Calculated properties

amorphous InGaZnO4 of low density (5.53 g/cm³), O atom (bonded to 1 In, 1 Ga and 1 Zn; 2.98 Å from the defect) at an O vacancy holding one H (charge -1; as H on metal; the missing O was bonded to 2 In, 1 Ga and 1 Zn; nearest metals Zn at 1.9 Å, Ga at 2.0 Å, In at 2.6 Å, In at 2.8 Å and Ga at 3.2 Å); DFT-r2SCAN (remark: not checked against measurements; a learned potential made the glass; metals trap two of the electrons, and in HSE06 such forms are almost never as stable as charge +1; without the cell's charged background, about 0.2 eV higher per unit of positive charge; with the core hole its sign may differ); O 1s BE shift (initial state only) vs. mean O BE of the defect-free film 0.03 eV; initial-state O 1s core-level binding energy shift relative to the same atom in the defect-free structure 0.28 eV